{"formula": "(100)-oriented Mn₄Co₃Ni surface", "sg": "I4/mmm", "case": "t_film = 4.0 Å", "xc": "PBEsol", "work function [eV]": 4.72}
{"formula": "Hf2TiS4Se2", "case": "sheet", "xc": "HSE06", "computed widest DOS gap near the Fermi level E_F [eV]": 1.117, "computed energy of the lowest unoccupied state relative to the highest occupied state [eV]": 1.117}
{"formula": "Pd9Ni2Te", "sg": "P4/mmm", "case": "neutral Pd-on-Ni antisite, 24-atom cell", "xc": "PBEsol+DMFT", "largest persistent d-electron local moment in the paramagnet [μ_B]": 0.857, "maximum short-time (τ = 0) d-shell moment [μ_B]": 1.052}
{"formula": "BaVAs2O8", "sg": "C2/m", "case": "(100) surface, 4.1 Å film", "xc": "HSE06", "remark": "doubtful: it includes the strain energy of another functional's geometry", "surface formation energy [J/m²]": 1.45}
{"formula": "TiAu2", "sg": "I4/mmm", "case": "(101) surface, 15.8 Å film", "xc": "r²SCAN+D3(BJ)-ATM", "surface formation energy [J/m²]": 2.18}
{"formula": "W₃S₇O₂", "sg": "Cmmm", "xc": "r2SCAN", "remark": "doubtful: the cell and its end members may not have kept one structure", "excess enthalpy over a mechanical mixture of P6/mmm WO₃ and P6/mmm WS₃ [meV atom⁻¹]": 224.6}
{"formula": "AcGaF₆", "sg": "R3̄m", "xc": "revPBE0", "computed widest DOS gap near the Fermi level E_F [eV]": 9.473, "computed energy of the lowest unoccupied state relative to the highest occupied state [eV]": 9.473}
{"formula": "Ca₂AgZn₂P₃", "sg": "P6₃/mmc", "case": "S_{P} (4-fold site), substitution level 1/18", "xc": "r2SCAN", "lattice parameter a [Å]": 4.177, "c [Å]": 21.14, "mean distance between the dopant and its 4 nearest neighbours [Å]": 2.662, "relative change in volume per atom [%]": 0.126}
{"formula": "MgCd2Zn2Se5", "sg": "R3m", "xc": "MACE-MPA-0 (machine-learned potential)", "formation energy per atom [eV atom⁻¹]": -0.78}
{"formula": "Co2AgAl4", "sg": "R3m", "case": "Fe substituting for Co (3-fold site), 1 in 8", "xc": "PBEsol", "density of states N(E) averaged over approximately E_F ± 0.4 eV [states/eV per atom]": 0.659, "spin polarization ratio near the Fermi energy [%]": -28.20, "total spin moment per cell [μ_B]": 6.97, "highest spin moment of any atom [μ_B]": 2.519}
{"formula": "SrRhGe3", "sg": "I4mm", "xc": "LDA", "computed bandgap energy [eV]": 0.00}
{"formula": "(110)-oriented CaLaCuGa surface", "sg": "F4̄3m", "case": "t_film = 10.2 Å", "xc": "HSE06", "work function [eV]": 3.00}
{"formula": "KB2BiO6", "sg": "P-1", "xc": "HSE06", "V/N [Å³/atom]": 13.5}
{"formula": "FeCo₂", "sg": "P4/mmm", "case": "neutral Co_{Fe}, 24-atom supercell, Fe-rich conditions", "xc": "PBEsol", "E_f [eV]": 0.25}
{"formula": "MnCoB₂", "sg": "Pmc2₁", "case": "Cr_{Mn}, with 25% chromium", "xc": "AM05", "density of states N(E) averaged over approximately E_F ± 0.4 eV [states/eV per atom]": 0.909, "spin polarization ratio near the Fermi energy [%]": -3.92, "total spin moment per cell [μ_B]": 3.66, "highest spin moment of any atom [μ_B]": 1.103}
{"formula": "Na4AlGaF10", "sg": "C2/m", "xc": "PBEsol+D3(BJ)", "remark": "doubtful: it includes the strain energy of another functional's geometry", "formation energy per atom [eV atom⁻¹]": -2.98}